{"formula": "MoPt2-type VNi₂", "xc": "MACE-MPA-0 (machine-learned potential)", "remark": "without LO-TO splitting", "maximum zone-center phonon frequency (no LO-TO splitting) [cm-1]": 236}
{"formula": "ordered LuTe₀.₅S₀.₅", "sg": "#166", "xc": "r2SCAN", "DOS near E_F (about ±0.2 eV) [states/eV per atom]": 0.320, "Fermi velocity averaged over the Fermi surface [10⁵ m/s]": 3.866, "ħω_p (directional average) [eV]": 2.368, "ħω_p,ab [eV]": 2.760, "orientationally averaged ρλ figure of merit [10⁻¹⁶ Ω m²]": 43.01, "ρλ perpendicular to the c-axis [10⁻¹⁶ Ω m²]": 32.37}
{"formula": "Sc2GeSb2Te7", "sg": "P-3m1", "case": "+1% biaxial strain in the (0001) plane", "xc": "r2SCAN", "calculated E_gap [eV]": 0.5}
{"formula": "ZrTi₅C₆", "sg": "#123", "xc": "PBEsol", "resistivity ρ at 300 K [uOhm cm]": 17}